DFT results

[r2SCAN] Zn₃Rh₄Hf (space group P4/mmm), (101) slab, outermost layer 2 Zn, subsurface 2 Rh: work function = 4.5 eV
[r2SCAN] FeTaP (space group Pnma), (100) slab, outermost layer Ta, subsurface Ta: work function = 4.2 eV
[r2SCAN] BaPtGa3 (space group I4mm), (001) surface, ending in half a plane of Ba over Ga: work function = 1.9 eV
[r2SCAN+rVV10] MgAg₂GeTe₄ (space group I-42m), (110) slab, outermost layer Te, subsurface 2 Ag: work function = 5.6 eV
[r2SCAN] Zn₂Ni₄Y₂La (space group C2/m), (20-1) slab, outermost layer La, subsurface Y: work function = 2.4 eV
[r2SCAN] Al₄Nb₂Y (space group I4/mmm), (101) slab, outermost layer a half layer of Y, subsurface Nb: work function = 3.2 eV
[r2SCAN] SnZnSm (space group P6₃/mmc), (10-14) slab, outermost layer Zn, subsurface Sn, Sn, Zn and 4 Sm: work function = 4.0 eV
[r2SCAN] AlTi₃C (space group Cmcm), (010) slab, outermost layer a half layer of Al, subsurface 2 Ti: work function = 4.1 eV
[r2SCAN] BaPtAuAl5 (space group Imm2), (001) surface, ending in half a plane of BaAl over 2 Al and Au: work function = 3.1 eV
[r2SCAN] Au₄LaCa₂Sr (space group R-3m), (0001) slab, outermost layer a half layer of Au, subsurface Sr: work function = 2.7 eV
[r2SCAN] PtMgSr (space group Pnma), (001) slab, outermost layer Sr, subsurface Pt: work function = 2.5 eV
[r2SCAN] Al₂₃V₄ (space group P6₃/mmc), (10-11) slab, outermost layer V, subsurface Al: work function = 4.3 eV
[r2SCAN] SnV₃ (space group Cmcm), (010) slab, outermost layer VSn, subsurface 2 V: work function = 4.5 eV
[r2SCAN] Nb₅Zr (space group Cmmm), (110) slab, outermost layer Nb, subsurface Nb and Nb: work function = 3.9 eV
[r2SCAN+rVV10] AgTe₃ (space group Im-3m), (211) slab, outermost layer 2 Te, subsurface AgTe: work function = 4.7 eV
[r2SCAN] Ti3P-type La₃Ge, (100) slab, outermost layer La, subsurface Ge: work function = 2.8 eV
[r2SCAN] ZnAgBa (space group P-6m2), (10-10) slab, outermost layer a half layer of Zn, subsurface Ba: work function = 2.9 eV
[r2SCAN] GaPd₅As (space group P4/mmm), (100) slab, outermost layer a half layer of Pd₂Ga, subsurface Pd₃As: work function = 4.6 eV
[r2SCAN] Ti2Ru3As2 (space group R3m), (01-12) surface, ending in Ru over 2 Ti: work function = 4.1 eV
[r2SCAN] Nb₁₀Si₆C (space group P-31m), (10-10) slab, outermost layer 2 Si, subsurface 2 Nb: work function = 4.7 eV
[r2SCAN] FeScSi (space group Pnma), (100) slab, outermost layer Sc, subsurface Fe: work function = 2.8 eV
[r2SCAN] Mo₃WV₄ (space group Pmmm), (001) slab, outermost layer VMo, subsurface VW: work function = 4.7 eV
[r2SCAN] Au₂Sc (space group I4/mmm), (110) slab, outermost layer Au2Sc, subsurface Au2Sc: work function = 4.2 eV
[r2SCAN] europium aluminum borate (EuAl₃(BO₃)₄) (space group C2), (110) slab, outermost layer O, subsurface O, B and EuO: work function = 6.6 eV
[r2SCAN] SnTi₃C (space group Cmcm), (001) slab, outermost layer TiSn, subsurface Ti: work function = 4.1 eV
[r2SCAN] beta-tungsten disilicide, (10-11) slab, outermost layer a half layer of Si, subsurface Si: work function = 4.6 eV; vs experiment: WSi2 (I4/mmm): work function = 4.62 eV
[r2SCAN] PdSb2 (space group Pa-3), (111) surface, ending in half a plane of Sb over Sb: work function = 4.5 eV
[r2SCAN] Rh₂KP₂ (space group I4/mmm), (101) slab, outermost layer P, subsurface Rh: work function = 4.4 eV
[r2SCAN] Ir₂CaSr₃O₉ (space group P2₁/c), (001) slab, outermost layer O, subsurface O and Sr₂Ca₂: work function = 2.8 eV
[r2SCAN] CaCu5-type Pt₅Sr, (10-11) slab, outermost layer a half layer of Pt, subsurface SrPt₂: work function = 4.2 eV
[r2SCAN] Ir₄MgCa₂Ge₃ (space group P-4m2), (101) slab, outermost layer a half layer of Ca, subsurface IrGe: work function = 3.5 eV
[r2SCAN] W2C (space group Pnnm), (100) surface, ending in C over W: work function = 5.5 eV; vs experiment: W2C (phase not stated): work function = 3.85 eV (polycrystal, carburised W wire, phase presumed W2C, Richardson constant A = 0.35 A/cm2/K2, thermionic emission)